Crystal, Symmetry, Method, Result, experiment
rock-salt cesium chloride, Fm-3m, r2SCAN+D3(BJ), isotropic shear modulus μ (Hill approximation) 6.29 GPa; VRH-averaged elastic modulus E 16.65 GPa; C11 38.40 GPa; C12 4.27 GPa; C44 2.73 GPa, "CsCl (CsCl type, Pm-3m): shear modulus = 9.91 GPa (293 K, Hill average from single-crystal constants, ultrasonic pulse); CsCl (cubic, Pm-3m): Young's modulus = 25 GPa (293 K, polycrystal average from single-crystal data)"
trigonal Mg3Hg2ZnTe6, P3m1, PET-MAD-S 1.6 (machine-learned potential), isotropic shear modulus μ (Hill approximation) 11.64 GPa; VRH-averaged elastic modulus E 31.64 GPa; C11 52.87 GPa; C12 30.47 GPa; C13 25.68 GPa; C33 68.37 GPa, -
Hf3Zr4Pb, Pmm2, MACE-MPA-0 (machine-learned potential), isotropic shear modulus μ (Hill approximation) 36.99 GPa; VRH-averaged elastic modulus E 98.88 GPa, -
tetragonal PbSi2N4, I-42d, PET-OMat-S (machine-learned potential), isotropic shear modulus μ (Hill approximation) 80.45 GPa; VRH-averaged elastic modulus E 209.0 GPa; C11 277.5 GPa; C12 120.9 GPa; C13 147.9 GPa; C33 191.3 GPa, -
chalcopyrite copper gallium telluride, -, WC, isotropic shear modulus μ (Hill approximation) 25.63 GPa; VRH-averaged elastic modulus E 66.64 GPa; C11 76.58 GPa; C12 43.83 GPa; C13 45.11 GPa, "Young's modulus = 60.4 GPa (chalcopyrite, ultrasound)"
antiperovskite La3AlC, -, PET-OMat-S (machine-learned potential), isotropic shear modulus μ (Hill approximation) 34.77 GPa; VRH-averaged elastic modulus E 85.60 GPa; C11 104.0 GPa; C12 27.51 GPa; C44 32.62 GPa; Poisson's ratio (Hill) 0.231, -
BCT-zinc oxide, -, PBE+D3(BJ), isotropic shear modulus μ (Hill approximation) 32.38 GPa; VRH-averaged elastic modulus E 89.44 GPa; energy difference ΔE with respect to the zincblende phase 26.73 meV atom⁻¹; Poisson's ratio (Hill) 0.381; aggregate compressional wave velocity V_P 5.603 km/s, "ZnO (P63mc): shear modulus = 45.6 GPa (ceramic, pore-free), Young's modulus = 120 GPa (303 K), longitudinal speed of sound = 6.33 km/s; ZnO (wurtzite, P63mc): Poisson's ratio = 0.35 (Voigt average from measured single-crystal stiffnesses)"
orthorhombic WCuAl4, Cmme, PET-MAD-S 1.6 (machine-learned potential), isotropic shear modulus μ (Hill approximation) 21.43 GPa; VRH-averaged elastic modulus E 60.02 GPa; Poisson's ratio (Hill) 0.400; aggregate compressional wave velocity V_P 4.597 km/s; transverse elastic wave velocity in the polycrystal 1.873 km/s; θ_D from the mean sound velocity 250.0 K, -